Computed values

* Al4HfSi2C6 in P-3m1: hybrid DFT (HSE06) calculated band gap 0.1 eV
* VCuNa2S4 in Fddd: hybrid DFT (HSE06) calculated band gap 2.1 eV
* Zr2LiN3 in Immm: DD-r2SCANH with spin-orbit coupling calculated band gap 1.7 eV
* ZnCuRbTe2 in I-4m2: DFT (r2SCAN) calculated band gap 1.2 eV
* Ba6Lu2Al4O15 in P2/c: hybrid DFT (HSE06) calculated band gap 5.5 eV
* KGa2AsS2 in P-4m2: G0W0 with spin-orbit coupling calculated band gap 2.3 eV
* CdMgSi2P4 in I-4: hybrid DFT (HSE06) calculated band gap 2.1 eV
* ordered Mg0.75Zn0.25O in P4/mmm: hybrid DFT (HSE06) calculated band gap 4.5 eV
* Cu2Te3 in C2/m: r2SCAN+rVV10 calculated band gap 0.0 eV
* PdKRbTeO5 in P-1: hybrid DFT (HSE06) calculated band gap 3.6 eV
* Th2LiN3 in Immm: hybrid DFT (HSE06) calculated band gap 0.2 eV
* MgZnP4 in P21/c: DFT (r2SCAN) calculated band gap 1.1 eV
* Cu2BiO4 in I41/a: r2SCAN+U+rVV10 calculated band gap 0.4 eV
* Ge2P2Se6 in R-3: HSE06+D3 calculated band gap 1.5 eV
* Re2Mo2Ta4O23 in R32: hybrid DFT (HSE06) calculated band gap 2.4 eV
* Bi16TcBa39O16 in I4/mmm: r2SCANh calculated band gap 0.9 eV